[PBE0-D3(BJ)/SMD//B3LYP-D4] aqueous cleavage of the Si-O bond of SiF3-OB(OH)3⁻ (a cluster model of borosilicate glass) by F⁻, 3 extra explicit H2O, [etchant] = 1 M, associative pathway (remark: this method missed its lab check; continuum solvation is poor at so high a charge): relative Gibbs energy of intermediate 3 (adduct, 25 °C, separated reactants = 0) = 7.7 kJ mol⁻¹, Gibbs free energy of the fourth transition state (Si-O bond cleavage) relative to the separated reactants at 25 °C = 32.7 kJ mol⁻¹, ΔGPC relative to isolated reactants (T = 25 °C) = 1.5 kJ mol⁻¹
[LC-ωPBE-D3(BJ)/SMD//B3LYP-D4] aqueous cleavage of the Si-N bond of Si(NH2)3-N(SiH3)2 (a cluster model of silicon nitride) by acetic acid, 3 extra explicit H2O, [etchant] = 1 M, associative pathway (remark: this method missed its lab check): relative Gibbs energy of intermediate 3 (adduct, 25 °C, separated reactants = 0) = -22.6 kJ mol⁻¹, Gibbs free energy of the fourth transition state (Si-N bond cleavage) relative to the separated reactants at 25 °C = 61.9 kJ mol⁻¹, ΔGPC relative to isolated reactants (T = 25 °C) = -42.3 kJ mol⁻¹
[DLPNO-CCSD(T)/CBS//B3LYP-D4 plus ωB97M-V/SMD solvation] Si nitride Si-N scission by HF (Si(NH2)F2-NH2 cluster, aqueous phase), 3 extra explicit H2O, [etchant] = 1 M, associative pathway (remark: this method missed its lab check): relative Gibbs energy of intermediate 3 (adduct, 25 °C, separated reactants = 0) = -50.1 kJ mol⁻¹, TS4 Gibbs free energy w.r.t. reactants at infinite separation (Si–F bond making, 25 °C) = -18.0 kJ mol⁻¹, G_rel of the 4th intermediate (adduct, 25 °C, separated reactants as reference) = -109.8 kJ mol⁻¹, Gibbs free energy at 25 °C of the fifth transition structure (breaking Si–N bond) referenced to the infinitely separated reactants = -57.2 kJ mol⁻¹, ΔGPC relative to isolated reactants (T = 25 °C) = -74.7 kJ mol⁻¹
[r2SCAN-D4/SMD//B3LYP-D4] Si nitride Si-N scission by H3PO4 (Si(NH2)3-NHSiH3 cluster, aqueous phase), 3 extra explicit H2O, [etchant] = 1 M, associative pathway (remark: this method missed its lab check): relative Gibbs energy of intermediate 3 (adduct, 25 °C, separated reactants = 0) = -39.5 kJ mol⁻¹, relative Gibbs energy of TS4 (2 H transfers, 25 °C, separated reactants taken as zero) = -35.4 kJ mol⁻¹, G_rel of the 4th intermediate (adduct, 25 °C, separated reactants as reference) = -54.8 kJ mol⁻¹, Gibbs free energy at 25 °C of the fifth transition structure (breaking Si–N bond) referenced to the infinitely separated reactants = -33.5 kJ mol⁻¹, ΔGPC relative to isolated reactants (T = 25 °C) = -102.7 kJ mol⁻¹
[ωB97M-V/C-PCM//B3LYP-D4] aqueous reaction Si(NH2)2F-NHSiH3 + F⁻ (Si–N cleavage, SiN_x cluster model), 3 extra explicit H2O, [etchant] = 1 M, associative pathway (remark: this method missed its lab check): relative Gibbs energy of intermediate 3 (adduct, 25 °C, separated reactants = 0) = 33.8 kJ mol⁻¹, fourth transition-state free energy with respect to infinitely separated reactants (hydrogen transfer, 25 °C) = 55.4 kJ mol⁻¹, G_rel of the 4th intermediate (adduct, 25 °C, separated reactants as reference) = 57.3 kJ mol⁻¹, Gibbs free energy at 25 °C of the fifth transition structure (breaking Si–N bond) referenced to the infinitely separated reactants = 64.3 kJ mol⁻¹, ΔGPC relative to isolated reactants (T = 25 °C) = -12.4 kJ mol⁻¹
[r2SCAN-D4/SMD//B3LYP-D4] attack by water, facilitated by aqueous H2PO4⁻, that cleaves the Si–N linkage of a SiF3-NHSiH3 cluster representing silicon nitride, 3 extra explicit H2O, [etchant] = 1 M, associative pathway (remark: this method missed its lab check): relative Gibbs energy of intermediate 3 (adduct, 25 °C, separated reactants = 0) = -33.0 kJ mol⁻¹, G_rel of the 4th intermediate (adduct, 25 °C, separated reactants as reference) = -44.3 kJ mol⁻¹, Gibbs free energy at 25 °C of the fifth transition structure (breaking Si–O bond) referenced to the infinitely separated reactants = 0.3 kJ mol⁻¹, relative free energy ΔG of the adduct IM5 at 25 °C (separated reactants taken as zero) = -20.9 kJ mol⁻¹, Gibbs energy of the sixth transition state relative to the separated reactants (Si-O forms, 25 °C) = -2.5 kJ/mol, Gibbs free energy of intermediate 6 (adduct) relative to the separated reactants at 25 °C = -30.6 kJ mol⁻¹
[DLPNO-CCSD(T)/CBS//B3LYP-D4 plus ωB97M-V/SMD solvation] Si nitride Si-N scission by H3PO4 (SiF3-NHSiH3 cluster, aqueous phase), 3 extra explicit H2O, [etchant] = 1 M, associative pathway (remark: this method missed its lab check): relative Gibbs energy of intermediate 3 (adduct, 25 °C, separated reactants = 0) = -20.7 kJ mol⁻¹, Gibbs energy of the fourth transition state relative to the separated reactants (Si-N breaks and 3 H transfers, 25 °C) = 22.7 kJ/mol, ΔGPC relative to isolated reactants (T = 25 °C) = -36.3 kJ mol⁻¹
[LC-ωPBE-D3(BJ)/SMD//B3LYP-D4] the aqueous cleavage of the Si-N bond of Si(NH2)2F-NHSiH3 (a cluster model of silicon nitride) by acid hydrolysis with H3O⁺, 1 further explicit water, etchant at 1 mol/L, associative path (remark: this method missed its lab check; with so few waters the separated reactants lie too high, so the etchant seems too reactive): relative Gibbs energy of intermediate 3 (adduct, 25 °C, separated reactants = 0) = -121.7 kJ mol⁻¹, Gibbs free energy of the fourth transition state (Si-N bond cleavage) relative to the separated reactants at 25 °C = -97.8 kJ mol⁻¹, ΔGPC relative to isolated reactants (T = 25 °C) = -127.5 kJ mol⁻¹
[PBE0-D3(BJ)/SMD//B3LYP-D4] scission of the Si-N bond of Si(NH2)F2-NH2 (a Si3N4 model cluster) by HF2⁻ in aqueous solution, 3 extra explicit H2O, [etchant] = 1 M, associative pathway (remark: this method missed its lab check): relative Gibbs energy of intermediate 3 (adduct, 25 °C, separated reactants = 0) = -45.9 kJ mol⁻¹, Gibbs free energy of the fourth transition state (Si-N bond cleavage) relative to the separated reactants at 25 °C = -14.1 kJ mol⁻¹, ΔGPC relative to isolated reactants (T = 25 °C) = -91.5 kJ mol⁻¹
[PBE0-D3(BJ)/SMD//B3LYP-D4] the aqueous cleavage of the Si-O bond of SiF3-OB(OH)3⁻ (a cluster model of borosilicate glass) by HF, 3 further explicit waters, etchant at 1 mol/L, associative path (remark: this method missed its lab check): relative Gibbs energy of intermediate 3 (adduct, 25 °C, separated reactants = 0) = -13.8 kJ mol⁻¹, G_rel of the 4th intermediate (adduct, 25 °C, separated reactants as reference) = -10.5 kJ mol⁻¹, Gibbs free energy at 25 °C of the fifth transition structure (breaking Si–O bond) referenced to the infinitely separated reactants = 6.8 kJ mol⁻¹, ΔGPC relative to isolated reactants (T = 25 °C) = -14.5 kJ mol⁻¹
[PBE0-D3(BJ)/SMD//B3LYP-D4] the aqueous cleavage of the Si-N bond of Si(NH2)3-NHSi(CH3)3 (a cluster model of SiCN) by HF with H3O⁺, 3 further explicit waters, etchant at 1 mol/L, its parts already together, associative path (remark: this method missed its lab check): relative Gibbs energy of intermediate 3 (adduct, 25 °C, separated reactants = 0) = -151.6 kJ mol⁻¹, fourth transition-state free energy with respect to infinitely separated reactants (hydrogen transfer, 25 °C) = -131.4 kJ mol⁻¹, G_rel of the 4th intermediate (adduct, 25 °C, separated reactants as reference) = -127.4 kJ mol⁻¹, ΔG(TS5) vs. separated reactants (H transfer, 25 °C) = -118.2 kJ mol⁻¹, relative free energy ΔG of the adduct IM5 at 25 °C (separated reactants taken as zero) = -139.1 kJ mol⁻¹, ΔG(isolated reactants → TS6) at 25 °C with the Si-N bond breaking in TS6 = -104.4 kJ mol⁻¹
[ωB97M-V/SMD//B3LYP-D4] scission of the Si-N bond of SiF3-NHSi(OH)3 (a Si3N4 model cluster) by OH⁻ in aqueous solution, 3 extra explicit H2O, [etchant] = 1 M, associative pathway (remark: this method missed its lab check): relative Gibbs energy of intermediate 3 (adduct, 25 °C, separated reactants = 0) = -84.4 kJ mol⁻¹, Gibbs free energy of the fourth transition state (Si-N bond cleavage) relative to the separated reactants at 25 °C = -70.8 kJ mol⁻¹, ΔGPC relative to isolated reactants (T = 25 °C) = -109.2 kJ mol⁻¹